Calculated properties

| Formula | Symmetry | Theory | Remark | Mixing enthalpy with respect to Fmm2 BN and Fmm2 BP [meV per atom] |
|---|---|---|---|---|
| B4PN3 | Imm2 | GFN1-xTB (tight binding) | doubtful: the cell and its end members may not have kept one structure | 241.1 |